DFT results

Formula  Space group  Case  Method  Remark  Result
zinc-blende Si0.5Ge0.5  -  vacant Ge site, an ordered alloy, in its lowest form at each charge  HSE  the same atoms are lower as another defect; the spin is unsure; not checked against measurements  Ω_rel at q = 0 -25.6 Å^3; minimum dE_f/dε over defect orientations for biaxial tensile strain in the (001) plane, charge state 0 62 meV/%; upper bound over defect orientations of the formation energy change per unit tensile biaxial strain in the (001) plane, defect charge 0 403 meV/%; minimum ∂E_form/∂ε over orientations, uniaxial tension along [110] with lateral relaxation, charge state 0 30 meV/%; strain sensitivity of the defect formation energy under [110] uniaxial tensile stress, signed maximum over orientations (q = 0) 194 meV/%
Ru(C2H5)Cp(CO) adsorbed on Ru(10-15)  -  -  rev-vdW-DF2  -  Bader charge on the adsorbate (net) -0.75 e; adsorption-induced work function shift Δφ for a surface area of 1.69 nm² per adsorbate -0.41 eV; harmonic ν_max of the adsorbate 3102 1/cm
OH-terminated amorphous Al2O3 (7.2 OH nm⁻²)  -  MoCl5 adsorbed on a full inhibitor layer of ethanethiol (bound by EtSH + OH* → C2H5S* + H2O; 4.5 per nm²), less one molecule per cell,, 1.11 nm² cell, gas at 10 Pa  transition-state theory on optB88-vdW//r2SCAN+rVV10  not checked against measurements; one patch of a glass that a learned potential made; the slab has a lower form; with estimated vibrations  common logarithm of the fraction of sites occupied by the intact molecule at equilibrium at 400 °C, disregarding reactions -3.1
SiH3SiH2SiH2 on Si-terminated CoSi2(111) with 6.3 preadsorbed CH2CHCH2 per nm²  -  1.12 nm² cell  optB88-vdW//rev-vdW-DF2  the same calculation in rev-vdW-DF2 missed its lab check on clean surfaces; the surface itself rearranges; the layer rearranges into a higher form than its reference, and a lower one may exist; an adsorbed state may be short-lived; the search may have missed a lower arrangement of the layer  ΔE_form (ref. SiH4(g) and H2(g)) 0.77 eV
gas-phase reaction SnMe2F2 → SnMeF2 + Me  -  -  a collision-limit estimate on CCSD(T)//PBE0-D3(BJ)  not checked against measurements  log10 of the upper limit to the high-pressure-limit rate constant (s⁻¹) at 200 °C -13.8; log10 of the upper limit to the high-pressure-limit rate constant (s⁻¹) at 300 °C -8.2; log10 of the upper limit to the high-pressure-limit rate constant (s⁻¹) at 400 °C -4.2
a-HfO2-coated a-InGa3Zn2O8  -  O vacancy with added N (charge +1; 6.7 Å into the amorphous InGa3Zn2O8 from the interface; nearest its centre are N at 0.0 Å, O at 1.5 Å and Ga at 2.0 Å) in a stack  PBEsol on HSE06 geometries  atoms' shifts narrowly missed their lab check; one small model of the interface; includes a wider rearrangement of the stack  change in initial-state O 1s binding energy caused by the defect at one atom 1.5 Å from its centre 2.11 eV; defect-induced initial-state Ga 2p binding-energy shift for one atom 2.0 Å from the defect center (lower-valued of 2 site types at that distance) 0.16 eV; defect-induced Ga 2p XPS binding energy shift in the initial-state approximation for the one atom of the higher-valued of 2 types located 2.0 Å from the center of the defect 0.31 eV; change in initial-state In 3d binding energy caused by the defect at one atom 2.3 Å from its centre 0.15 eV; change in initial-state Ga 2p binding energy caused by the defect at one atom 2.8 Å from its centre 0.36 eV; change in initial-state O 1s binding energy caused by the defect at one atom 2.9 Å from its centre 0.19 eV
Se–Kr pair (neutral atoms, isolated)  -  lowest electronic state found, head-on collision, by centre-of-mass energy  scalar-relativistic r2SCAN  not checked against measurements  closest-approach distance at 1 eV 2.465 Å; closest-approach distance at 3 eV 1.981 Å; closest-approach distance at 10 eV 1.679 Å; closest-approach distance at 30 eV 1.413 Å; closest-approach distance at 100 eV 1.113 Å; closest-approach distance at 300 eV 0.846 Å
Σ3 (111)[1-10] symmetric tilt grain boundary in CsCl-type IrAl  -  pulled along its normal at 0 K with the lateral lattice held, 32-site bicrystal 4.2 Å across at its narrowest with boundaries 14 Å apart, 450 eV cutoff  r²SCAN  -  mean lateral stress (at the highest normal stress, tension positive) 17.9 GPa; shear stress on the boundary plane (at the highest normal stress) 0.0 GPa
4H-SiC  -  substitutional P on the C site, in its lowest form at each charge  r²SCAN  not checked against measurements  minimum eigenvalue of the elastic dipole tensor P(q = +1), electron chemical potential at the VBM (positive for a defect that expands the host) 13.8 eV; elastic dipole P_mid (intermediate eigenvalue, positive for outward expansion of the crystal), charge +1, EF = VBM 18.1 eV; maximum eigenvalue of the elastic dipole tensor Pij for q = +1 and EF = E_VBM (positive = expansive) 18.1 eV
a-InZnO (In:Zn = 2:1)  -  Zn atom (bonded to 4 O; 3.89 Å from the defect) at interstitial H (charge +1; as a hydroxyl; nearest metals Zn at 2.7 Å, In at 2.7 Å, In at 2.9 Å, Zn at 3.0 Å and In at 3.2 Å)  LAK on r2SCAN geometries  such values missed their lab check; a learned potential made the glass  zinc-67 quadrupolar coupling C_Q -22.2 MHz
hydroxylated monoclinic HfO2(-111) surface (2.3 terminal OH/nm², 2.3 bridging OH/nm²)  -  O atom (in C13H17HfO; bonded to C and Hf, and to Hf of the surface) of the adsorbed product of the step O-H* + Hf(MeCp)2Me(OMe) → O-Hf(MeCp)2(OMe)* + CH4, coverage 0.76 per nm²  r2SCAN ΔSCF on r2SCAN+rVV10 geometries  not checked against measurements; the product may have lower forms  core-level O 1s binding-energy shift (relative to O bonded to C and Hf in gaseous Hf(MeCp)2Me(OMe)) 0.45 eV; initial-state part of the O 1s shift (relative to O bonded to C and Hf in gaseous Hf(MeCp)2Me(OMe)) 1.50 eV; final-state (screening) part of the O 1s shift (relative to O bonded to C and Hf in gaseous Hf(MeCp)2Me(OMe)) -1.05 eV
Si2N2O  #36  pair made of an O antisite on the N site and the H interstitial, charge +1, spin 1/2, about C1 symmetry, nucleus: N with 3 Si at 1.72 to 1.73 Å, 2.52 Å from the atom with the most spin  r2SCAN on HSE06 geometries  this charge is never the stable one; in a test radical the isotropic part was over 25% off the all-electron value  isotropic part of the nitrogen-14 hyperfine tensor 7.88 MHz; b(¹⁴N) in A∥ = a + 2b 2.43 MHz
one adsorbed Cu atom at an A-type step (square microfacet) of Cu(111) with an alternating Cu–Si step edge  -  -  RPBE  the same calculation in r2SCAN+rVV10 missed its lab check on barriers; the added element's arrangement is assumed  hopping activation energy on the upper side of the step, on the terrace 0.083 eV; hopping activation energy along the base of the step 0.377 eV; interlayer hopping barrier Ea, upper step edge → lower terrace 0.161 eV; ΔEES for the hopping mechanism, ETS(descent) − ETS(terrace) 0.092 eV; activation energy for step descent via the exchange mechanism, starting at the upper edge 0.173 eV; saddle-point energy for step descent by exchange relative to the terrace-diffusion saddle point 0.104 eV
V2H  #12  axes b < a < c  PBEsol + Boltzmann transport with electron-phonon scattering  the same calculation in r2SCAN missed its lab check; the lattice has imaginary phonons at 295 K in one or more functionals  phonon-limited resistivity 3/Tr(σ) at 295 K 19.1 μΩ cm; electron mean free path at 295 K, ρλ/ρph 3.60 nm
180° domain wall on (100) in ferroelectric orthorhombic Pca2_1 Hf0.5Zr0.5O2 with Al substituted for Hf at the wall  -  with the tetragonal pattern kept and the polar layers in register, cations ordered in planes that alternate along c, charge -1, defect at (0, 0, 0) of the non-polar parent's cell, one defect per 51 Å² of wall, wall moving with oxygen staying in its cation tetrahedron  HSE06 on r2SCAN+rVV10 geometries  not checked against measurements; the fixed cell favours places midway through a step; depends on the cell's width; uncorrected for its images' field, which can attract the wall  easier-direction activation barrier for a domain-wall step across the defect 0.088 eV; migration barrier for the domain-wall step through the defect, harder direction 0.089 eV; overall migration barrier of the domain wall past the defect in the easier direction 0.321 eV; largest overall uphill energy for the domain wall to get past the defect, harder of the two directions 0.347 eV
clean W(110) compared with amorphous HfO2 with an OH density of 6.7 nm⁻²  -  initial uptake of MoO2Cl2 after the inhibitor 3-hexyne (100 Pa; a full layer wherever it stays), precursor at 10 Pa  transition-state theory on r2SCAN+rVV10 (no better than guessing on published processes)  this method missed its lab check on sticking probabilities; first steps on ideal surfaces, not a film's selectivity; one patch of a glass that a learned potential made; this approach missed its lab check on selectivity; uptake on W(110) is rough  log10 of the uptake rate ratio of W(110) to HfO2 at 250 °C -2.3; log10 of the uptake rate ratio of W(110) to HfO2 at 400 °C -2.8; log10 of the uptake rate ratio of W(110) to HfO2 at 550 °C -3.1